When an ordered monolayer of the thiol C10H5F17S (R-SH → RS* + ½ H2, R = 1H,1H,2H,2H-perfluorodecyl) on clean W(110) single-crystal surface (2.36 molecules per square nanometre, with 1 in the computational cell) is calculated with optB88-vdW on rev-vdW-DF2 geometries (remark: this kind of calculation missed its lab check; such changes were mostly too negative; noisy by about 0.05 eV), the change in work function on coating is -0.21 eV.

We ran rev-vdW-DF2 on an ordered monolayer of the phosphonic acid C2H7O3P (R-PO(OH)2 → RPO3H* + ½ H2, R = ethyl) on clean Ru(0001) single-crystal surface (3.97 molecules per square nanometre, with 1 in the computational cell) (remark: this kind of calculation missed its lab check; such changes were mostly too negative) and found that its change in work function on coating is -2.58 eV.

We ran optB88-vdW on rev-vdW-DF2 geometries on an ordered monolayer of the amine C8H19N (R-NH2 → RNH2*, R = octyl) on bare Mo(110) (3.58 molecules per nm², 1 per cell) (remark: this kind of calculation missed its lab check; such changes were mostly too negative; noisy by about 0.05 eV) and found that its change in work function on coating is -2.26 eV.

When an ordered monolayer of the alcohol C18H38O (R-OH → RO* + H*, R = octadecyl, H* on a surface anion) on bare α-Al2O3(0001) (5.11 molecules per nm², 1 per cell) is calculated with rev-vdW-DF2 (remark: this kind of calculation missed its lab check; such changes were mostly too negative), the change in work function on coating (the step in the vacuum level, with no band bending) is 0.90 eV.

When an ordered monolayer of the phosphonic acid C2H7O3P (R-PO(OH)2 → RPO3H* + ½ H2, R = ethyl) on clean Cu(111) single-crystal surface (3.64 molecules per square nanometre, with 1 in the computational cell) is calculated with optB88-vdW on rev-vdW-DF2 geometries (remark: this kind of calculation missed its lab check; such changes were mostly too negative; noisy by about 0.05 eV), the change in work function on coating is -0.97 eV.

We ran optB88-vdW on rev-vdW-DF2 geometries on an ordered monolayer of the carboxylic acid C9H18O2 (R-COOH → RCOO* + H*, R = octyl, H* on a surface anion) on ($\bar{1}$11) face of bare monoclinic HfO$_{2}$ (2.29 molecules per square nanometre, with 1 in the computational cell) (remark: this kind of calculation missed its lab check; such changes were mostly too negative) and found that its change in work function on coating (the step in the vacuum level, with no band bending) is -1.33 eV.

When an ordered monolayer of the alkyne C14H26 (Si-H* + R-C≡CH → Si-CH=CHR*, R = dodecyl) on H-terminated Si(111) (one H per surface Si atom) (3.13 molecules per square nanometre, with 2 in the computational cell) is calculated with rev-vdW-DF2 (remark: this kind of calculation missed its lab check; such changes were mostly too negative), the change in work function on coating (the step in the vacuum level, with no band bending) is -0.86 eV.

We ran BEEF-vdW on rev-vdW-DF2 geometries on an ordered monolayer of the thiol C11H24OS (R-SH → RS* + H*, R = 11-hydroxyundecyl, H* on a surface anion) on bare (101)-oriented anatase TiO$_{2}$ substrate (5.17 molecules per square nanometre, with 2 in the computational cell) (remark: this kind of calculation missed its lab check; such changes were mostly too negative; protons moved, so the layer isn't quite the equation's product) and found that its change in work function on coating (the step in the vacuum level, with no band bending) is -0.39 eV.

When an ordered monolayer of the carboxylic acid C3H6O2 (R-COOH → RCOO* + H*, R = ethyl, H* on a surface anion) on ($\bar{1}$11) face of bare monoclinic ZrO$_{2}$ (2.25 molecules per square nanometre, with 1 in the computational cell) is calculated with BEEF-vdW on rev-vdW-DF2 geometries (remark: this kind of calculation missed its lab check; such changes were mostly too negative), the change in work function on coating (the step in the vacuum level, with no band bending) is -1.38 eV.